Calculated properties

Crystal, Space group, System, Theory, Remark, Result
monoclinic ZrSnO₄, P2₁/c, -, r2SCAN meta-GGA, without LO-TO splitting, highest phonon wavenumber at q = 0 (without LO–TO splitting) 764 1/cm
4H-tin disulfide, -, -2.4% [112̄0] uniaxial strain, r2SCAN+D3(BJ), -, average lateral strain 0.617 %
tetragonal Au₂PdZn, P4/mmm, -, r2SCAN meta-GGA, doubtful, avg. Fermi velocity v_F 9.007 10⁵ m/s
tetragonal Sc₃Ir₂Zn, P4/mmm, -, DFT-LDA, doubtful, DOS within ~0.2 eV of E_F 0.357 states/eV per atom
TaNb3N4O4, P1, -, DD-RSH-CAM, -, theoretical E_gap 3.02 eV
orthorhombic Cs₃Au₂Cl, Immm, -, DFT (PBEsol), -, theoretical direct band gap 2.560 eV
Y2PtZn, P4/mmm, -, r2SCAN meta-GGA, -, theoretical density 8.339 g/cm3; avg. NN distance r_NN 3.031 angstrom; lattice parameter a 3.529 angstrom; length of lattice vector c 7.007 angstrom; mean distance d_avg of the 8 nearest atoms from the Pt site 3.013 angstrom
Lu4Ir2AgAuC2, I4/mmm, +2.25% shear strain between [100] and [001], HISS, -, DOS within ~0.2 eV of E_F 0.201 states/eV per atom; strain energy per atom 1.533 meV per atom; shearing stress 1.204 GPa